At the HISS level, fluorine interstitial (F_i) in a-In-Ga-Zn-O with In:Ga:Zn = 10:1:1 (at a site where it rests at charge -1 as a fluoride ion, with F bonded to In at 2.24 Å, Zn at 2.40 Å, In at 2.51 Å, In at 2.64 Å, Fermi level at the conduction band minimum, against ½F2) (remark: a learned potential made the glass; not checked against measurements; one site in one model) shows an energy of formation for charge state -1 of -3.86 eV.